Ag4Pb (R-3m, rhombohedral) was studied in PBEsol, where its density of states within about 0.2 eV of the Fermi level equals 0.281 states/eV per atom.
Within HSE06, Ga2GeO6Si (P31m, trigonal) (under 3 GPa pressure) is found to have a computed smallest direct gap of 4.943 eV and a hole mass (harmonic mean over directions) of 0.934 m_e.
In2Ni5 (Cccm, orthorhombic) was studied in LDA (remark: doubtful: it includes the strain energy of another functional's geometry), where its formation energy equals -0.12 eV per atom.
B2 AlIr was studied in PET-OMat-S (machine-learned potential), where its volume equals 13.7 Å³ per atom.
Mg2NY6 (Fm-3m, cubic) (under biaxial strain of -0.8% in the (001) plane) was studied in r²SCAN+SOC, where its volume equals 26.6 Å³ per atom.
In the lab, AgAlS2 (I-42d) shows a band gap of 3.13 eV (chalcopyrite). chalcopyrite AgAlS2 (I-42d) was studied in MS0, where its computed band gap equals 2.55 eV.
Experiment gives unstrained SnO (P4/nmm) a band gap of 0.7 eV. stannous oxide (Pmn21, orthorhombic) (under biaxial strain of -0.5% in the (100) plane) was studied in HSE06+D3(BJ), where its computed band gap equals 1.80 eV.
Within PBEsol, PbZn2SeTe2 (P3m1) is found to have a formation energy of -0.32 eV per atom.